Computed values

Ti₄InC₃ (No. 194) | r2SCAN | CIE L*: 76 | CIELAB red-green coordinate a*: 1 | colour coordinate b*: 5 | chroma in the CIE L*a*b* colour space: 5
Ag₃Au₂Ga₃ (No. 63) | r2SCAN | CIE L*: 89 | CIELAB red-green coordinate a*: 0.00 | colour coordinate b*: 4 | chroma in the CIE L*a*b* colour space: 4